Calculated properties

Formula; Space group; Case; Method; Result
Zn4MgS5; R3m, No. 160; -; r2SCAN; "lattice parameter along the a axis 3.843 Å; length of lattice vector c 47.24 Å"
AlGaNP; P3m1, No. 156; P_{i}^{×} defect, 32-atom simulation cell, +0.8% equibiaxial strain parallel to (0001); HSE06; "computed HOMO-LUMO energy gap ΔE_HL 0.164 eV; total spin magnetic moment of the cell 1 μB; largest on-site spin moment 0.259 μB"